1. H interstitial near the HfO2–Ge(001) interface, 0.4 Å into the Ge from interface 2, the lower (001) face of Ge against HfO2, bonded to 1 O at charge +1, bonded to 1 O at charge -1: HSE (remark: one site in one model; one charge is only metastable; includes a wider rearrangement of the stack; its rebonding leaves an atom further out short of a bond; the H stays a proton, with its electrons on the stack's own atoms; its depth differs with its charge; this method missed its lab check; includes rebonding) charge transition level above the Ge VBM for 0 → -1, at the fixed geometry of the initial charge state 0.54 eV, reorganisation energy released in charge state -1 after vertical charge transition from 0 1.35 eV, mass-weighted atomic displacement on charge capture or emission, ΔQ (0/-1) 22.3 amu^½ Å
2. Ge monovacancy near the interface between Al2O3 and Ge(001), 4.7 Å inside the Ge from Ge/Al2O3 interface 1 (top (001) face of Ge), site with 4 bonds to Ge: HSE (remark: one site in one model; one charge is only metastable; not converged with the cell's size; this method missed its lab check; includes rebonding) charge transition level above the Ge VBM for -1 → -2, at the fixed geometry of the initial charge state 0.37 eV, reorganisation energy released in charge state -2 after vertical charge transition from -1 0.49 eV, charge transition level above the Ge VBM for -2 → -1, at the fixed geometry of the initial charge state 0.02 eV, mass-weighted atomic displacement on charge capture or emission, ΔQ (-1/-2) 7.6 amu^½ Å